Simulation summary

formation of CH$_3$COOH and Si(OH)$_3$(OGeH$_3$) from CH$_3$C(O)OOH and Si(OH)$_3$(GeH$_3$) in aqueous solution, undissociated solutes at 1 mol L⁻¹ in pure water, no explicit solvent molecules / LC-ωPBE-D3(BJ)/SMD//B3LYP-D4 (remark: checked against only a few measurements) / Gibbs energy of reaction at 25 °C -467.8 kJ/mol
formation of AsH$_3$ and Ga(OH)$_3$(H$_2$O) from H$_2$O and Ga(OH)$_2$(AsH$_2$)(H$_2$O) in aqueous solution, undissociated solutes at 1 mol L⁻¹ in pure water, no explicit solvent molecules / ωB97M-V/C-PCM//B3LYP-D4 (remark: checked against only a few measurements) / Gibbs energy of reaction at 25 °C -4.3 kJ/mol
the aqueous reaction HF + Si(NH2)3(OSiH3) → SiF(NH2)3 + SiH3(OH), undissociated molecules at 1 mol/L in pure water, no explicit solvent / DLPNO-CCSD(T)/CBS//B3LYP-D4 plus ωB97M-V/SMD solvation (remark: checked against only a few measurements; the continuum hydrates HF too weakly) / Gibbs energy of reaction at 25 °C -36.2 kJ/mol
formation of Si(CH$_3$)(OSiH$_3$)$_2$(OC(O)(CH$_3$)) and SiH$_3$(OH) from CH$_3$COOH and Si(CH$_3$)(OSiH$_3$)$_3$ in water, undissociated solutes at 1 mol L⁻¹ in pure water, no explicit solvent molecules / DLPNO-CCSD(T)/CBS//B3LYP-D4 plus ωB97M-V/SMD solvation (remark: checked against only a few measurements) / Gibbs energy of reaction at 25 °C 24.8 kJ/mol
the aqueous reaction HBr + Ga(OH)2(PH2)(H2O) → PH3 + GaBr(OH)2(H2O), undissociated molecules at 1 mol/L in pure water, no explicit solvent / LC-ωPBE-D3(BJ)/SMD//B3LYP-D4 (remark: checked against only a few measurements) / Gibbs energy of reaction at 25 °C -88.6 kJ/mol
the aqueous reaction H3PO4 + [Si(OH)3(OAl(OH)3)]⁻ → [P(O)(OH)2(OAl(OH)3)]⁻ + Si(OH)4, undissociated molecules at 1 mol/L in pure water, no explicit solvent / LC-ωPBE-D3(BJ)/SMD//B3LYP-D4 (remark: checked against only a few measurements) / Gibbs energy of reaction at 25 °C -35.2 kJ/mol
conversion of [BF(OH)$_3$]⁻ and H$_2$O to [B(OH)$_4$]⁻ and HF in water, undissociated solutes at 1 mol L⁻¹ in pure water, no explicit solvent molecules / ωB97M-V/C-PCM//B3LYP-D4 (remark: ωB97M-V favors borates' fluorination far too much, to judge by measurements) / Gibbs energy of reaction at 25 °C 60.0 kJ/mol
formation of SiH$_3$(CH$_3$) and SiF(OH)$_3$ from H$_2$O and SiF(OH)$_2$(CH$_2$SiH$_3$) in aqueous solution, undissociated solutes at 1 mol L⁻¹ in pure water, no explicit solvent molecules / PBE0-D3(BJ)/SMD//B3LYP-D4 (remark: checked against only a few measurements) / Gibbs energy of reaction at 25 °C -85.3 kJ/mol